DFT results

1. CdMgSe5Zn3 in Imm2: r2SCAN m_e* 0.14 m_0
2. VPO5 in C2/c: PBEsol ΔH_f -2.27 eV per atom [experimental value: VPO5 (phase not stated): formation enthalpy -1658.5 kJ/mol (298 K)]
3. Ti2MoWAg6Al6 in Fmmm, -1.2% uniaxial strain along [010]: LDA density of states within about 0.4 eV of the Fermi energy 0.714 states/eV per atom
4. Se5Te2Zn7 in R3m: PBEsol m_e* 0.08 m_0
5. AlAs3GaIn in I4mm: SCAN density of states within about 0.2 eV of the Fermi energy 0.318 states/eV per atom
6. Mn3Te8W in R-3m: rev-vdW-DF2 volume 25.9 Å^3/atom
7. Fe2B3 in Cmcm: MACE-MPA-0 (machine-learned potential) lowest Γ-point phonon frequency excluding acoustic modes (imaginary reported as negative) -40.26 cm^-1
8. C3Mn2V2 in C2/m: r2SCAN density of states within about 0.2 eV of the Fermi energy 0.368 states/eV per atom, spin polarization around the Fermi energy -16.22 %, largest single-site spin moment (m_max) 2.990 μ_B